DFT results

Compound; Symmetry; Functional; Remark; Result
Cs4CdCl6; R-3c; r2SCAN+rVV10; -; "mean Bader basin volume (Cs) 37.7 Å³; mean Bader basin volume (Cd) 16.0 Å³; mean Bader basin volume (Cl) 33.7 Å³"
Pt5Al3 intermetallic; Cmmm; DFT-r2SCAN; metallic, and in good metals electrons carry most of the heat; "bulk over shear modulus 2.77; longitudinal sound speed 4.69 km/s; transverse sound speed 2.31 km/s; mean sound speed 2.60 km/s; Debye temperature 317 K; minimum lattice thermal conductivity 0.87 W/(m K)"
Ba2LaZn6 intermetallic; P6/mmm; DFT-r2SCAN; -; "mean Bader basin volume (Ba) 28.1 Å³; mean Bader basin volume (La) 26.7 Å³; mean Bader basin volume (Zn) 25.4 Å³"
KMgNiCl6 (potassium magnesium nickel chloride); C2; DFT-HSE06; -; sizes of the largest moments within atomic spheres (Ni) 1.06 μB
RbPbMnCl5; C2/c; r2SCAN+U+rVV10 shifted to the HSE06 gap; -; "refractive index at 589 nm (nearly perpendicular to the bc plane) 1.79; refractive index at 589 nm (at 6° from c) 1.81; refractive index at 589 nm (along b) 1.82"
Ba4SnSbO; Cmcm; r2SCAN+rVV10; -; calculated band gap 0.00 eV
Y3Ag2Si4 (yttrium silver silicide); C2/m; DFT-r2SCAN; -; "mean Bader charge (Y) 1.71 e; mean Bader charge (Ag) -0.95 e; mean Bader charge (Si) -0.81 e"
PdSCl4; C2/c; r2SCAN+rVV10; -; "hole mass (at 18° from [10−1]) 9.8 m_e; hole mass (at 17° from [101]) 22 m_e; hole mass (along b) 28 m_e"
SbP5O15; P21/m; r2SCAN+rVV10; -; "electrons per atom (filled shells, O 2p) 4.8; band centre from the valence band top (filled shells, O 2p) -4.36 eV"
Pb2ReF8 (lead rhenium fluoride); P-1; r2SCAN+rVV10; -; net moment 0.00 μB per atom
Cs4RbCuO2Se; P4/mmm; DFT-HSE06; -; "calculated least direct gap 2.09 eV; calculated band gap with spin-orbit coupling 2.05 eV"
tetragonal indium monotelluride; I4/mcm; r2SCAN+rVV10; -; band centre from the Fermi level (filled shells, Te 5p) -3.05 eV
SrGa2As2; R-3m; r2SCAN+rVV10; -; "electrons per atom (filled shells, Ga 4s) 1.1; band centre from the Fermi level (filled shells, Ga 4s) -7.52 eV; electrons per atom (filled shells, Ga 4p) 1.9; electrons per atom (filled shells, As 4s) 1.5; band centre from the Fermi level (filled shells, As 4s) -11.67 eV; electrons per atom (filled shells, As 4p) 4.0"
MnIO2; R-3m; r2SCAN+U; -; "absorption of a small sphere in water (400 to 700 nm) 36 μm²/μm³; absorption of a small sphere in water (700 to 1350 nm) 10 μm²/μm³"
orthorhombic bismuth manganite; -; r2SCAN+U; -; "elastic constant (C44) 48.1 GPa; elastic constant (C55) 57.8 GPa; elastic constant (C66) 98.3 GPa"
Y4C (yttrium carbide); P-3m1; DFT-r2SCAN; -; "wavelength (dip in reflectance) 450 nm; reflectance (dip in reflectance) 39 %"
Lu2Cu2In intermetallic; P4/mbm; DFT-r2SCAN; -; "interband ε2 (3 eV) 11; interband ε2 (5 eV) 6.0"
Mn2BiTe; P-6m2; DFT-r2SCAN; -; net moment 0.00 μB per atom
Mg5Ag3; I4/mcm; DFT-r2SCAN; -; energy of formation -0.15 eV per atom
TbAgPb; P63mc; DFT-r2SCAN; -; "electrons per atom (filled shells, Tb 5d) 2.1; band centre from the Fermi level (filled shells, Tb 5d) -2.45 eV; electrons per atom (filled shells, Ag 4d) 9.7; band centre from the Fermi level (filled shells, Ag 4d) -5.51 eV; electrons per atom (filled shells, Pb 6s) 1.5; band centre from the Fermi level (filled shells, Pb 6s) -9.39 eV"
NiRhPd4 intermetallic; C2/m; DFT-r2SCAN; -; "site moments (Ni) 1.21 μB; site moments (Rh) 1.04 μB"
Ba3PuO6 (barium plutonium oxide); P21/c; r2SCAN+U; -; sizes of spin moments (with spin-orbit coupling, Pu) 1.95 μB
CuInZrTe2Se; Cmcm; r2SCAN+rVV10; -; "mean Bader charge (Cu) 0.21 e; mean Bader charge (In) 0.66 e; mean Bader charge (Zr) 1.81 e; mean Bader charge (Te) -0.84 e; mean Bader charge (Se) -1.01 e"
ScInTe2; R-3m; r2SCAN+rVV10; -; "shear modulus 24.4 GPa; Young's modulus 60.0 GPa; Poisson ratio 0.23; density 5.72 g/cm³; hydrostatic bulk modulus 36.6 GPa; universal anisotropy index 1.3"
La2Pd4AuSn3; P-4m2; DFT-r2SCAN; -; "field gradient Vzz (La) -2.96 ×10²¹ V/m²; field gradient's asymmetry (La) 0.34; quadrupole coupling size (La) 14.7 MHz; highest NQR line (La) 3.12 MHz"
LiCrS2 (lithium chromium sulfide); P-3m1; r2SCAN shifted to the HSE06 gap; -; "refractive index at long wavelengths 2.70; electronic permittivity 7.32; refractive index at 589 nm 2.98; birefringence at long wavelengths 0.213; birefringence at 589 nm 0.305; onset of direct absorption at 1 per μm 2.83 eV"
Mg2Rh5GaP2 (magnesium rhodium gallium phosphide); P4/mbm; DFT-r2SCAN; -; "absorption of a small sphere in water (400 to 700 nm) 17 μm²/μm³; absorption of a small sphere in water (700 to 1350 nm) 5.9 μm²/μm³"
ScPtAuIn intermetallic; F-43m; DFT-r2SCAN; -; bulk modulus 136 GPa
Rb4KMg3F12 (rubidium potassium magnesium fluoride); Im-3m; DFT-HSE06; -; sizes of the largest moments within atomic spheres (F) 0.10 μB
Mn3O2F6; Pc; r2SCAN+U; -; "nearest neighbours (Mn–F) 1.82 Å; nearest neighbours (Mn–O) 1.86 Å"
Sc3VO6; R-3; r2SCAN+U; -; "nearest neighbours (V–O) 2.00 Å; nearest neighbours (Sc–O) 2.05 Å"
Y2Zn2Te (yttrium zinc telluride); P-6m2; DFT-r2SCAN; -; "wavelength (dip in reflectance) 530 nm; reflectance (dip in reflectance) 24 %"